DFT results

half-Heusler BiErPd / MACE-MPA-0 (machine-learned potential) / cell volume per atom 25 A^3/atom
C4TaWZr2 (space group P2/m) / hybrid DFT (HSE06) / cell volume per atom 12 A^3/atom
1T-S2Zr / r²SCAN+D3(BJ) / cell volume per atom 23 A^3/atom
Rb6SSeTe2 (space group P3) / DFT (r2SCAN) / cell volume per atom 42 A^3/atom
FLiO3Se (space group C2/m) / rVV10 / cell volume per atom 14 A^3/atom
Ag2Cs2HfSSe3 (space group P1) / DFT (PBEsol) / cell volume per atom 30 A^3/atom
Bi2Cs2MgSr (space group P-4m2) / hybrid DFT (HSE06) / cell volume per atom 44 A^3/atom
Al2B (space group P-3m1) / DFT (LDA) / cell volume per atom 12 A^3/atom
AuMg4 (space group I4/mmm) / PET-MAD-S 1.6 (machine-learned potential) (remark: doubtful: it relaxed to a cell whose proportions differ from the given one's by over 8%) / cell volume per atom 20 A^3/atom
PtAu3 (space group C2/m) / EAM (force field) / cell volume per atom 16 A^3/atom
ClF5FrPt (space group Cm) / DFT (r2SCAN) / cell volume per atom 21 A^3/atom
As4CuHf2 (space group P-4m2) / DFT (PBEsol) / cell volume per atom 18 A^3/atom
AlGa4N3PSb (space group Cm) / hybrid DFT (HSE06) / cell volume per atom 15 A^3/atom
Ge3La2Pt (space group Pmm2) / DFT (r2SCAN) / cell volume per atom 23 A^3/atom
LaY3Ag2 (space group P4/mmm) / DFT (PBEsol) / cell volume per atom 26 A^3/atom
Pd5Zn (space group Cmmm) / PET-OMat-S (machine-learned potential) / cell volume per atom 15 A^3/atom